Simulation summary

Q: What does rSCAN give for orthorhombic ordered Ta0.75Nb0.25W in Pmmm, No. 47?
A: The DOS within ~0.4 eV of E_F is 0.735 states/eV per atom.

Task: estimate the HSE03+SOC result for RuAl6 in Cmcm.
Answer: DOS within ~0.4 eV of E_F 0.237 states/eV per atom

Q: What does r2SCAN give for orthorhombic Cu3Co4Fe in Pmmm, No. 47?
A: The DOS within ~0.4 eV of E_F is 0.572 states/eV per atom, the spin polarization around the Fermi energy is -53.92 % and the largest atomic spin magnetic moment is 2.914 μ_B.

Q: What does SOGGA11 give for a neutral copper-on-silver antisite (site 2 of 3) in tetragonal CuAg6 in I4/mmm, No. 139 (35-atom cell)?
A: The DOS within ~0.4 eV of E_F is 0.278 states/eV per atom.

Q: What does HSE06 give for a neutral hydrogen interstitial in tetragonal Sn2Mo in I4/mcm, No. 140 (24-atom cell)?
A: The DOS within ~0.4 eV of E_F is 0.276 states/eV per atom.

Q: What does WC give for hexagonal InPtTi in P-62m, No. 189?
A: The DOS within ~0.4 eV of E_F is 0.676 states/eV per atom, the spin polarization around the Fermi energy is 9.52 % and the largest atomic spin magnetic moment is 0.294 μ_B.

Q: What does optB88-vdW give for a neutral hafnium vacancy (site 2 of 2) in rhombohedral ZrHf2N2 in R3m, No. 160 (35-atom cell) (remark: doubtful: the average over energy may be far from the value at the Fermi level itself, and can even change the other way)?
A: The DOS within ~0.4 eV of E_F is 0.533 states/eV per atom.

Task: estimate the PBEsol result for Au2Al in Cmc21.
Answer: DOS within ~0.4 eV of E_F 0.188 states/eV per atom

Q: What does r²SCAN+SOC give for hexagonal Co2La in P6/mmm, No. 191?
A: The DOS within ~0.4 eV of E_F is 0.741 states/eV per atom, the largest atomic spin magnetic moment is 1.404 μ_B and the maximum absolute site-resolved orbital moment m_orb is 0.052 μ_B.

Task: estimate the r2SCAN result for arsenic on a lattice site in cubic vanadium in Im-3m, No. 229 (1 in 32).
Answer: DOS within ~0.4 eV of E_F 1.464 states/eV per atom

Task: estimate the PBEsol result for monoclinic SnAgGeSe4 in C2, No. 5.
Answer: DOS within ~0.4 eV of E_F 0.364 states/eV per atom

Q: What does PBEsol give for KEuSiS4 in P21/m?
A: The DOS within ~0.4 eV of E_F is 1.190 states/eV per atom, the spin polarization around the Fermi energy is 88.16 % and the largest atomic spin magnetic moment is 6.465 μ_B.